First-principles data

| compound | symmetry | system | experimental value | theory | remark | result |
|---|---|---|---|---|---|---|
| Ru2PtNiAl4 | R-3m, #166 | - | - | DFT (PBEsol) | - | formation energy -0.78 eV atom⁻¹ |
| MgMnC2O6 | R-3, #148 | Fe_Mn center, 1 in 4 | - | DFT (PBEsol) | - | total spin magnetic moment of the cell 19 Bohr magnetons; largest single-site spin moment (m_max) 4.335 Bohr magnetons |
| BaMg2Bi2 | I4/mmm, #139 | - | - | PET-OMAD-S (machine-learned potential) | without LO-TO splitting | highest phonon wavenumber at q = 0 (without LO–TO splitting) 241 cm⁻¹ |
| Hf2MoPt | P4/mmm, #123 | neutral O_i center, 32-atom cell | - | DFT (PBEsol) | - | electronic density of states near the Fermi level (within about 0.4 eV) 0.669 states/eV per atom |
| strontium metatantalate | P-31m, #162 | - | SrTa2O6 (orthorhombic, Pnma): band gap 4.4 eV | DFT (LDA) | - | calculated energy gap 4.34 eV |
| (110) Rh2Sn surface | Pnma, #62 | 8.4 Å film | - | HSE12 | doubtful: it includes the strain energy of another functional's geometry | surface energy 1.85 J m-2 |
| Ta8V | I4/mmm, #139 | Hf_Ta center (14-fold site), 1 in 24 | - | r2SCAN+SOC | - | electronic density of states near the Fermi level (within about 0.4 eV) 1.389 states/eV per atom |
| Ni5Co3Cu3 | Cm | - | - | MACE-MPA-0 (machine-learned potential) | - | modulus of rigidity (Hill average) 87.72 GPa; Young's modulus E in the Hill approximation 227.3 GPa; frequency of the highest optical mode at Γ in the computed cell 249.7 cm⁻¹; mixing energy relative to Ni5Cu6 and Ni5Co6 in the C2/m structure 55.73 meV atom⁻¹; polycrystalline Poisson's ratio ν (Hill average) 0.295; polycrystalline longitudinal sound velocity 5.833 km s⁻¹ |
| (11-20) BaOsCoO6 surface | P312, #149 | 5.1 Å film | - | HSE12 | - | largest single-site spin moment (m_max) 2.858 Bohr magnetons |
| AuCu6Sn5 | P-6m2, #187 | neutral v_Sn center (site 3 of 3), 36-atom cell, from the pure elements | - | DFT (PBEsol) | - | E_form 1.76 eV |
| MgCo2B2 | I4/mmm, #139 | - | - | DFT (LDA) | - | electronic density of states near the Fermi level (within about 0.2 eV) 0.277 states/eV per atom |
| KTcCl3 | Cc | Se substituting for Cl (site 1 of 6), 1 in 24 | - | DFT (LDA) | doubtful: it includes the strain energy of another functional's geometry | substitution energy 1.37 eV |